Computed values

second intermediate in the aqueous cleavage of the Si-Ge bond of SiH(GeH3)(OH)-GeH3 (a cluster model of SiGe) by F⁻ with NH4⁺, 3 further explicit waters, etchant at 1 mol/L, its parts already together, associative path; at this point: with the bond broken and a new group on the center; ωB97M-V/SMD//B3LYP-D4; IAO charge on the central Si atom 1.30 e; net atomic charge of the leaving Ge from IAO population analysis -0.37 e; Si-F Wiberg bond order (new bond) 0.59